Simulation summary

| Crystal | Space group | Theory | Remark | ΔH_f [eV/atom] |
|---|---|---|---|---|
| PdCu4In | F-43m, cubic | MACE-MPA-0 (machine-learned potential) | - | -0.09 |
| TiRh6Au2 | Immm, orthorhombic | DFT-PBEsol | - | -0.18 |
| MoSn3S7Te | P3m1 | DFT-HSE06 | doubtful: it includes the strain energy of another functional's geometry | -0.28 |
| Ag2ZnSiS2Te2 | Pm, monoclinic | DFT-HSE06 | - | -0.36 |